NiTcAsO7 (P-3), start: HSE06 by DFT (HSE06) → HSE06 starting-point band gap for G0W0 4.23 eV
monoclinic NbWO5 (C2/c), start: HSE06 by DFT (HSE06) → HSE06 starting-point band gap for G0W0 1.05 eV
orthorhombic NiSeO4 (Cmcm), start: HSE06 by DFT (HSE06) → HSE06 starting-point band gap for G0W0 4.46 eV
monoclinic MgFe2O3 (C2/c), start: HSE06 by DFT (HSE06) → HSE06 starting-point band gap for G0W0 2.67 eV